DFT results

an isolated pair of neutral Cu and As atoms, lowest electronic state found, head-on collision, by centre-of-mass energy; scalar-relativistic r²SCAN (remark: not checked against measurements); internuclear separation at closest approach for E = 1000 eV: 0.568 Å; internuclear separation at closest approach for E = 3000 eV: 0.3961 Å
isolated tin adatom on an unsupported 2H-MoS₂ monolayer; rev-vdW-DF2 (remark: not checked against measurements); ΔH_f for q = 0 with α-Sn as the reservoir: 2.07 eV
the gas-phase reaction [ScMe3]2 → 2 ScMe3; r²SCAN-D4//PBE0-D3(BJ) (remark: not checked against measurements); Δ_dissH(298 K): 218.2 kJ/mol
clean Cu(111), RuO4 adsorbed on a full inhibitor layer of trichloro(propyl)silane (bound by Si(nPr)Cl3 → SiC3H7Cl2* + Cl*; 2.0 per nm²), 1.48 nm² of surface per supercell; rev-vdW-DF2//r²SCAN+rVV10 (remark: not checked against measurements; it binds more strongly between the inhibitors); molecular ΔE_ads (negative for binding): -0.53 eV